Calculated properties

## interstitial H near the interface of amorphous Al2O3 on SnO(001), depth of 4.9 Å in amorphous Al₂O₃ from interface 2, 1 O neighbor(s) in charge state +1, 2 Al neighbor(s) in charge state -1
TASK results
remark: one site in one model; its depth differs with its charge; the same calculation in HSE06 missed its lab check
effective correlation energy U (charge 0): -3.00 eV

## interstitial H in the Si₂N₂O/Si(001) interface region, depth 0.5 Å in Si (interface 1), bonded to 1 Si in charge state +1 and to 1 Si in charge state -1
TASK results
remark: one site in one model; includes a wider rearrangement of the stack; not converged with the cell's size; the same calculation in HSE06 missed its lab check
effective correlation energy U (charge 0): -0.56 eV

## an O vacancy near the interface of amorphous La2O3 on amorphous HfO2, 1.5 Å into the amorphous La2O3 from interface 2, at a site bonded to 1 Hf + 2 La
r²SCAN results
remark: one site in one model; a lower structure may be missing; the same calculation in HSE06 missed its lab check
effective correlation energy U (charge +1): 0.42 eV

## H interstitial near the interface of fully strained In₀.₅Ga₀.₅As on InP(001), distance 3.1 Å into In₀.₅Ga₀.₅As from interface 1, bonding: 1 As at q = +1, 1 Ga at q = -1
HSE results
remark: one site in one model; this method missed its lab check
effective correlation energy U (charge 0): -0.72 eV

## Al vacancy in the near-interface region of Si₃N₄ on polar-face Al₀.₂₅Ga₀.₇₅N, depth 3.9 Å in Al₀.₂₅Ga₀.₇₅N, interface 2 = N-polar (0001̄) Al₀.₂₅Ga₀.₇₅N meeting Si₃N₄, 4 N nearest neighbours
HISS results
remark: one site in one model; a nearby site is lower; a lower state of another sort isn't counted; the defect moves or rebonds away from this site; not converged with the cell's size; the same calculation in HSE06 missed its lab check
effective correlation energy U (charge -2): 0.29 eV

## N_O defect near the interface between amorphous HfO₂ and the amorphous In₃GaZn₂O₈ beneath it, 0.5 Å deep in the a-HfO₂ layer measured from interface 1, bonded to 2 Hf, 1 In and 1 Zn
HISS results
remark: one site in one model; includes a wider rearrangement of the stack; not converged with the cell's size; the same calculation in HSE06 missed its lab check
effective correlation energy U (charge +4): 1.56 eV
effective correlation energy U (charge +3): -1.67 eV
effective correlation energy U (charge +2): 0.44 eV
effective correlation energy U (charge +1): 0.52 eV

## near-interface oxygen vacancy in the a-Al₂O₃/ZnO(112̄0) stack, 3.5 Å from interface 2 in a-Al₂O₃, coordinated by 3 Al
HISS results
remark: one site in one model; a nearby site is lower; a lower state of another sort isn't counted; not converged with the cell's size; a lower structure may be missing; the same calculation in HSE06 missed its lab check
effective correlation energy U (charge +1): 0.39 eV

## N_O defect near the interface between amorphous HfO₂ and the amorphous InGa₃Zn₂O₈ beneath it, at a depth of 0.1 Å in amorphous InGa₃Zn₂O₈ from interface 1, with 2 Hf and 1 In nearest neighbors
TASK results
remark: one site in one model; includes a wider rearrangement of the stack; not converged with the cell's size; its depth differs with its charge; the same calculation in HSE06 missed its lab check
effective correlation energy U (charge +2): 0.35 eV
effective correlation energy U (charge +1): -0.12 eV
effective correlation energy U (charge 0): -1.20 eV